DFT-HSE06 predicts that Si substituting for Sn in CsKZnSn [P21/m] (1 in 8) has a substitution energy E<sub>sub</sub> of 0.78 eV.